Simulation summary

PBEsol run on ordered GaP0.6As0.4 (space group Imm2), on the lattice of In5P3As2 finished: mean nearest-neighbour distance = 2.548 Å, mean bond length between the Ga site and its 4 nearest neighbours = 2.581 Å
PBEsol run on CdHgSSe (space group P3m1), -3% biaxial strain in the (0001) plane, other dimensions held finished: mean nearest-neighbour distance = 2.513 Å, shortest Cd nearest-neighbour distance = 2.482 Å, longest Cd–X distance (X = first-shell neighbor) = 2.571 Å